## Ti3O3N2 (space group Cmcm), (110) surface
r2SCAN results
γ_surf: 0.94 J/m²

## Sr4RhSn2O10 (space group P21/c, monoclinic), (100) surface plane
r2SCAN results
γ_surf: 0.76 J/m²

## MgAl2GeSb4 (space group I-42m, tetragonal), (001) surface plane
r2SCAN+rVV10 results
remark: may be polar
γ_surf: 0.78 J/m²

## Li2TlMgSbSe4 (space group P63mc, hexagonal), (10-10) surface plane
r2SCAN+rVV10 results
γ_surf: 0.46 J/m²

## Zr3Pt2CuIn2Sb (space group Amm2, orthorhombic), (102) surface plane
r2SCAN results
γ_surf: 1.07 J/m²

## Er2RhSi3 (space group Fmmm, orthorhombic), (011) surface plane
r2SCAN+rVV10 results
γ_surf: 1.64 J/m²

## TiNbMo (space group P3m1, trigonal), (11-20) surface plane
PBEsol results
γ_surf: 2.42 J/m²

## Li6Cu4MgZn4Si5S20 (space group I-4, tetragonal), (121) surface plane
r2SCAN results
remark: may be polar
γ_surf: 0.63 J/m²